Nb<sub>5</sub>C<sub>2</sub>N<sub>3</sub> [#187] / DFT (r2SCAN) / length of lattice vector a: 2.993 Å / lattice parameter c: 14.32 Å / density: 7.930 g/cm³ / mean distance to the closest neighbouring atom: 2.232 Å
NaI<sub>2</sub> [#12] / DFT (PBEsol) / density: 4.021 g/cm³ / mean distance to the closest neighbouring atom: 3.034 Å / length of lattice vector a: 6.451 Å / length of lattice vector b: 6.348 Å / lattice parameter c: 11.22 Å / β (conventional cell): 95.93 deg
ZrTiZnIn [P4mm] / DFT (PBEsol) / mean atomic volume: 18.1 Å3/atom
chalcopyrite zinc germanium arsenide, uniaxially strained by -1% along [100] / PBEsol+D3(BJ) / energy relative to the unstrained structure: 0.508 meV atom⁻¹ / tension-positive uniaxial stress: -0.722 GPa